Calculated properties

With HSE06, we obtain for TaSn3S2Se6 (P2/m) a calculated band gap of 0.00 eV.
With r²SCAN, we obtain for LaCu2Ga (R-3m, rhombohedral) a density of states within about 0.2 eV of the Fermi level of 0.671 states/eV per atom, a mean Fermi velocity of 4.336 10⁵ m/s and an energy relative to the P63/mmc structure of -3.86 meV/atom.
With PBEsol, we obtain for In3AlP2As2 (Cm) a hole mass (harmonic mean over directions) of 0.134 m_e.
Calculations on BaSbH (P1, triclinic) ((010) plane strained biaxially by -3%) with SevenNet-0 (machine-learned potential) yield an energy relative to the unstrained cell of 6.129 meV/atom and a mean in-plane stress, positive in tension of -1.103 GPa.
Calculations on RbLiGeF6 (P312) (+3% biaxial strain in the (11-20) plane) with r²SCAN yield an onset of strong absorption (10 per μm) of 7.946 eV, a reflectance at 589 nm of 2.465 %, a refractive index at 589 nm of 1.373, an extinction coefficient at 589 nm of 0.000, a refractive index at 193 nm of 1.465 and an extinction coefficient at 193 nm of 0.000.
With MS-B86bl, we obtain for H2Mn2O3 (P-3m1, trigonal) (constrained to the H2Zn2O3 lattice) a net magnetic moment of 1.43 μB per atom.
With r²SCAN, we obtain for MnFeAu4Pd3 (P1, triclinic) a lattice constant a of 3.973 Å, a lattice constant b of 4.904 Å, a lattice constant c of 8.413 Å, a density of 14.21 g/cm³ and a mean distance to the nearest neighbour of 2.757 Å.
Calculations on VSn2PtSe8 (P3m1, trigonal) (+0.8% uniaxial deformation along [0001]) with PBEsol+DMFT yield a largest lasting moment of a d shell in the paramagnet of 1.623 μB, a largest instantaneous moment of a d shell of 2.238 μB and a mass enhancement of the quasiparticles of 2.712.